DFT results

Compound, Space group, Case, Theory, E_f (unrelaxed) [eV], Change in net magnetic moment [Bohr magnetons]
SrLa2WO7, P21/c, "neutral O vacancy, site 4e at 0.24 0.16 0.74, O-rich", DFT-r2SCAN, 6.21, 0.0